Computed values

ordered Ba0.5Sr0.5O [R-3m], H_i
functional: DD-RSH-CAM
transition level ε(+/-) measured from the VBM: 4.29 eV
transition level ε(+/-) measured down from the CBM: 1.09 eV

pyrite-type MgSe2, O_Se
functional: HSE06
transition level ε(0/-) measured from the VBM: 1.35 eV
transition level ε(0/-) measured down from the CBM: 1.29 eV
transition level ε(-/2-) measured from the VBM: 1.42 eV
transition level ε(-/2-) measured down from the CBM: 1.22 eV

HgGa4As4Se [R3m], La_Hg
functional: HSE06
transition level ε(+/0) measured from the VBM: 0.98 eV
transition level ε(+/0) measured down from the CBM: 0.00 eV

Ca3SeS2 [P-3m1], N_S
functional: HSE06
transition level ε(0/-) measured from the VBM: 1.09 eV
transition level ε(0/-) measured down from the CBM: 2.02 eV